Computed values

In3Ga3SbAs5 (space group Cm) / GGA-PBEsol / heat of formation -0.21 eV atom⁻¹